With ωB97M-V//ωB97X-D3(BJ), we obtain for gaseous Mo(O)Me⁻ (triplet, anion of: methyloxomolybdenum) (remark: the singlet is spin-contaminated, so the true gap is probably about twice this; a ground state's spin is unsure) a singlet–triplet splitting ΔE_ST (singlet minus triplet, no ZPE) of 0.33 eV.
Calculations on gaseous RuF2(CO) (name: carbonyldifluororuthenium) with PBE0-D3(BJ)//ωB97X-D3(BJ) (remark: the singlet is spin-contaminated, so the true gap may differ much) yield a singlet–triplet splitting ΔE_ST (singlet minus triplet, no ZPE) of 0.25 eV.